Computed values

The H interstitial adjacent to C substituting for B (H_i–C_B) in c-boron nitride (charge -1, spin 1/2, about Cs symmetry, nucleus: H with 1 C at 1.03 Å, part of the defect, 1.03 Å from the atom with the most spin) was studied in DD-PBE0 on HSE06 geometries (remark: this charge is never the stable one), where its isotropic component of the ¹H hyperfine tensor equals -8.48 MHz, its ¹H dipolar hyperfine coupling T (A∥ = a_iso + 2T) equals 18.8 MHz and its net spin within the atom's Voronoi cell equals 0.012 electrons.